Q: What does PET-MAD-S 1.6 (machine-learned potential) give for Zr2Ge (P4/nmm)?
A: The elastic stiffness coefficient c44 is 48.69 GPa, the VRH Poisson's ratio is 0.334, the longitudinal sound velocity v_l (polycrystalline) is 4.785 km s⁻¹, the speed of sound (shear waves, polycrystal) is 2.388 km s⁻¹ and the elastic Debye temperature θ_D is 291.9 K.

Task: estimate the MACE-MPA-0 (machine-learned potential) result for CaAuLi3 (I4mm).
Answer: elastic stiffness coefficient c44 10.13 GPa, VRH Poisson's ratio 0.296, longitudinal sound velocity v_l (polycrystalline) 3.029 km s⁻¹, speed of sound (shear waves, polycrystal) 1.629 km s⁻¹ and elastic Debye temperature θ_D 190.5 K

Task: estimate the MACE-MPA-0 (machine-learned potential) result for Mn2P (I4/mcm).
Answer: elastic stiffness coefficient c44 52.33 GPa, VRH Poisson's ratio 0.314, longitudinal sound velocity v_l (polycrystalline) 6.049 km s⁻¹, speed of sound (shear waves, polycrystal) 3.147 km s⁻¹ and elastic Debye temperature θ_D 472.5 K

Task: estimate the SOGGA result for cubic Laves phase PuPt2.
Answer: elastic stiffness coefficient c44 109.0 GPa, max. atomic spin moment m_s 5.083 μ_B, VRH Poisson's ratio 0.292, longitudinal sound velocity v_l (polycrystalline) 4.102 km s⁻¹, speed of sound (shear waves, polycrystal) 2.224 km s⁻¹ and elastic Debye temperature θ_D 282.1 K